Computed values

r²SCAN run on Ti2Ta5Mn (Pn-3m) finished: mass density = 12.71 g/cm³, energy above the convex hull of competing phases = 86 meV per atom, E_coh per atom = 6.50 eV/atom, density of states at the Fermi energy = 1.03 per eV per atom
r2SCAN+U run on MgMn2MoO6 (P21, no. 4) finished: mass density = 4.66 g/cm³, energy above the convex hull of competing phases = 151 meV per atom
r²SCAN run on Zr4MnRuO (F-43m) finished: mass density = 7.51 g/cm³, energy above the convex hull of competing phases = 47 meV per atom, E_coh per atom = 6.07 eV/atom, density of states at the Fermi energy = 0.63 per eV per atom
r²SCAN run on Sr4CoFeN4 (P4/mmm, no. 123) finished: mass density = 4.68 g/cm³, energy above the convex hull of competing phases = 88 meV per atom, E_coh per atom = 4.23 eV/atom, density of states at the Fermi energy = 0.31 per eV per atom
r²SCAN run on Mg2Al4ZrSiN8 (Pm, no. 6) finished: mass density = 3.65 g/cm³, energy above the convex hull of competing phases = 62 meV per atom, E_coh per atom = 5.65 eV/atom
r2SCAN+rVV10 run on ScAlTe3 (Cmc21, no. 36), non-spin-polarized finished: mass density = 4.81 g/cm³, E_coh per atom = 4.08 eV/atom
r2SCAN+rVV10 run on BiSi2Se6 (P-1, no. 2) finished: mass density = 4.46 g/cm³, energy above the convex hull of competing phases = 50 meV per atom, E_coh per atom = 3.56 eV/atom
r2SCAN+U run on Ba2MnF7 (I4cm, no. 108) finished: mass density = 4.92 g/cm³, energy above the convex hull of competing phases = 15 meV per atom
rev-vdW-DF2 run on Cs2BaTiSe5 (P212121) finished: mass density = 4.93 g/cm³, energy above the convex hull of competing phases = 14 meV per atom
r²SCAN run on FeIr (R-3m) finished: mass density = 15.48 g/cm³, energy above the convex hull of competing phases = 80 meV per atom, E_coh per atom = 6.02 eV/atom, density of states at the Fermi energy = 0.72 per eV per atom
r2SCAN+rVV10 run on Ti2Nb7WSe14S2 (P-6m2, no. 187) finished: mass density = 6.55 g/cm³, energy above the convex hull of competing phases = 21 meV per atom, E_coh per atom = 5.34 eV/atom, density of states at the Fermi energy = 0.25 per eV per atom
r2SCAN+rVV10 run on CuBi3 (P-1, no. 2) finished: mass density = 9.80 g/cm³, energy above the convex hull of competing phases = 49 meV per atom, E_coh per atom = 2.89 eV/atom, density of states at the Fermi energy = 0.17 per eV per atom
r2SCAN+rVV10 run on NbCuAu3As3 (C2/m, no. 12) finished: mass density = 11.71 g/cm³, density of states at the Fermi energy = 0.25 per eV per atom
r²SCAN run on ordered Ge0.25Si0.75 (C2/m, no. 12) finished: mass density = 3.14 g/cm³, energy above the convex hull of competing phases = 6 meV per atom, E_coh per atom = 4.47 eV/atom
r²SCAN run on Be2InSi2N5 (P21, no. 4) finished: mass density = 4.35 g/cm³, energy above the convex hull of competing phases = 80 meV per atom, E_coh per atom = 5.39 eV/atom
r²SCAN run on Au3GaO4 (C2) finished: mass density = 10.24 g/cm³, E_coh per atom = 3.70 eV/atom